First-principles data

## WZ AlAs
r2SCAN results
lattice constant a: 4.005 Å
lattice constant c: 6.588 Å
density: 3.699 g/cm³
mean distance to the nearest neighbour: 2.456 Å
mean distance from As to its 4 nearest neighbours: 2.458 Å
expt.: AlAs (phase not stated): density = 3760 kg/m³ (4 K)

## TiRuRhIn (F-43m)
r2SCAN results
lattice constant a: 6.264 Å

## triclinic Fe4Ni3 (P-1)
r2SCAN results
lattice constant a: 5.011 Å
lattice constant b: 5.677 Å
lattice constant c: 6.173 Å

## Ti4Mo2Ge5 (C2/c), Pb substituting for Ge (next to 2 Ge, 4 Mo and 5 Ti), 1 in 20
r2SCAN results
lattice constant a: 9.496 Å
lattice constant b: 16.92 Å
lattice constant c: 5.205 Å
mean distance from the doped site to its 11 nearest neighbours: 2.900 Å
change in volume per atom: 1.584 %

## orthorhombic In3NP2 (Imm2), Se incorporated on the P sublattice, site fraction 1/10
r2SCAN results
lattice constant a: 3.977 Å
lattice constant b: 11.97 Å
lattice constant c: 5.595 Å
mean distance from the doped site to its 4 nearest neighbours: 2.707 Å
change in volume per atom: 1.421 %

## CdO (Fm-3m), Gd substituting for Cd, 1 in 16
PBEsol results
lattice constant a: 4.717 Å
mean distance from the doped site to its 6 nearest neighbours: 2.323 Å
change in volume per atom: 1.741 %

## hexagonal Ta2Mo5C3N4 (P-6m2), B incorporated on the C sublattice (next to 3 Mo and 3 Ta), 11.1% B-doped
r2SCAN results
lattice constant a: 2.923 Å
lattice constant c: 19.92 Å
mean distance from the doped site to its 6 nearest neighbours: 2.249 Å
change in volume per atom: 0.438 %

## AlB2-type MnB2, Co incorporated on the Mn sublattice, site fraction 1/8
r2SCAN results
lattice constant a: 2.998 Å
lattice constant c: 3.042 Å
mean distance from the doped site to its 12 nearest neighbours: 2.293 Å
change in volume per atom: -0.113 %

## rhombohedral KNa2SbCl6 (R3), Mg incorporated on the Na sublattice (site 1 of 2), site fraction 1/8
PBEsol results
lattice constant a: 7.111 Å
lattice constant c: 19.01 Å
mean distance from the doped site to its 6 nearest neighbours: 2.518 Å
change in volume per atom: -1.322 %

## cubic Ba2IrCuO6 (Fm-3m), Co incorporated on the Cu sublattice, site fraction 1/4
r2SCAN results
remark: doubtful: the run may have ended in a false, metastable or unconverged electronic or spin state
lattice constant a: 8.054 Å
mean distance from the doped site to its 6 nearest neighbours: 2.062 Å
change in volume per atom: -0.444 %

## trigonal HfNb5C3N3 (P3m1), Zr incorporated on the Hf sublattice, site fraction 1/4
r2SCAN results
lattice constant a: 3.067 Å
lattice constant c: 16.42 Å
mean distance from the doped site to its 6 nearest neighbours: 2.294 Å
change in volume per atom: 0.180 %

## trigonal HfSnSe4 (P-3m1), In incorporated on the Hf sublattice, site fraction 1/4
rev-vdW-DF2 results
lattice constant a: 3.839 Å
lattice constant c: 12.00 Å
mean distance from the doped site to its 6 nearest neighbours: 2.770 Å
change in volume per atom: -0.690 %

## tetragonal Ta2W3TiC6 (P4mm), vanadium incorporated on the Ta sublattice (site 2 of 2), site fraction 1/8
r2SCAN results
lattice constant a: 3.096 Å
lattice constant c: 13.14 Å
mean distance from the doped site to its 6 nearest neighbours: 2.157 Å
change in volume per atom: -0.741 %

## hexagonal MgIn2As2 (P6_3/mmc)
r2SCAN results
lattice constant a: 4.070 Å
lattice constant c: 17.32 Å
density: 5.396 g/cm³
mean distance to the nearest neighbour: 2.724 Å
shortest distance between two atoms: 2.693 Å

## La2Sc2Bi2P (I4/mmm), Sb substituting for Bi, 1 in 10
r2SCAN results
lattice constant a: 4.889 Å
lattice constant c: 16.84 Å
mean distance from the doped site to its 9 nearest neighbours: 3.354 Å
change in volume per atom: -0.336 %

## orthorhombic Ba2PtSi (Amm2)
r2SCAN results
lattice constant a: 4.521 Å
lattice constant b: 5.131 Å
lattice constant c: 10.83 Å

## monoclinic SnGeS3 (P2_1/c), Bi incorporated on the S sublattice (site 2 of 3), site fraction 1/24
r2SCAN+rVV10 results
lattice constant a: 7.416 Å
lattice constant b: 9.910 Å
lattice constant c: 7.011 Å
mean distance from the doped site to its 2 nearest neighbours: 2.704 Å
change in volume per atom: 1.893 %

## A15 Nb3Ge (Pm-3n), Li incorporated on the Ge sublattice, 25% Li-doped
r2SCAN results
lattice constant a: 5.154 Å
mean distance from the doped site to its 12 nearest neighbours: 2.922 Å
change in volume per atom: 0.380 %

## tetragonal CuGa3As2Te2 (P-4m2)
r2SCAN results
lattice constant a: 4.121 Å
lattice constant c: 11.77 Å

## monoclinic BaAgAsTe3 (P2_1/m)
r2SCAN results
lattice constant a: 8.843 Å
lattice constant b: 4.442 Å
lattice constant c: 10.05 Å

## triclinic MgAu8Al2 (P-1), Ga incorporated on the Al sublattice, site fraction 1/6
r2SCAN results
lattice constant a: 4.062 Å
lattice constant b: 6.627 Å
lattice constant c: 7.633 Å
mean distance from the doped site to its 12 nearest neighbours: 2.902 Å
change in volume per atom: 0.364 %

## NiAs-type SnCu
r2SCAN results
lattice constant a: 4.138 Å
lattice constant c: 5.012 Å
density: 8.142 g/cm³
mean distance to the nearest neighbour: 2.602 Å
mean distance from Cu to its 8 nearest neighbours: 2.650 Å
expt.: a = 4.198, c = 5.096 Å (NiAs type, 298 K)

## tetragonal SrVNiAs2 (I-4m2), Pt incorporated on the Ni sublattice, site fraction 1/5
r2SCAN results
lattice constant a: 3.999 Å
lattice constant c: 12.51 Å
mean distance from the doped site to its 4 nearest neighbours: 2.535 Å
change in volume per atom: 1.196 %

## monoclinic GeSi2O6 (C2/c), vanadium incorporated on the Ge sublattice, site fraction 1/4
r2SCAN results
lattice constant a: 10.64 Å
lattice constant b: 11.09 Å
lattice constant c: 5.104 Å
mean distance from the doped site to its 4 nearest neighbours: 1.779 Å
change in volume per atom: 1.543 %

## trigonal Pd2In3 (P-3m1), Sn incorporated on the Pd sublattice, site fraction 1/12
r2SCAN results
lattice constant a: 4.622 Å
lattice constant c: 5.559 Å
mean distance from the doped site to its 11 nearest neighbours: 3.010 Å
change in volume per atom: 3.116 %

## CdHg3Se4 (Pmn21)
r2SCAN results
lattice constant a: 8.740 Å
lattice constant b: 7.563 Å
lattice constant c: 7.149 Å
density: 7.240 g/cm³
mean distance to the nearest neighbour: 2.668 Å
mean distance from Cd to its 4 nearest neighbours: 2.662 Å

## tetragonal Cd3ZnS4 (P-4m2)
r2SCAN results
lattice constant a: 4.049 Å
lattice constant c: 11.62 Å

## tetragonal BeZnSn2As4 (I-4), Pb incorporated on the Sn sublattice (site 1 of 2), site fraction 1/10
r2SCAN results
lattice constant a: 5.740 Å
lattice constant c: 11.57 Å
mean distance from the doped site to its 4 nearest neighbours: 2.712 Å
change in volume per atom: 0.506 %

## Ag6SnSb (P4/mmm)
r2SCAN results
lattice constant a: 4.263 Å
lattice constant c: 8.394 Å
density: 9.665 g/cm³
mean distance to the nearest neighbour: 2.981 Å
mean distance from Sb to its 12 nearest neighbours: 3.011 Å

## monoclinic Zr2IrZn (P2_1/m)
r2SCAN results
lattice constant a: 5.617 Å
lattice constant b: 4.340 Å
lattice constant c: 6.739 Å
density: 9.748 g/cm³
mean distance to the nearest neighbour: 2.730 Å
β of the conventional cell: 114.1 °

## Y4ScS5 (I4/mmm)
r2SCAN results
lattice constant a: 3.873 Å
lattice constant c: 27.31 Å

## monoclinic Rb5Cl4I (C2/m)
r2SCAN results
lattice constant a: 15.85 Å
lattice constant b: 4.785 Å
lattice constant c: 11.74 Å
density: 2.980 g/cm³
mean distance to the nearest neighbour: 3.310 Å
β of the conventional cell: 119.4 °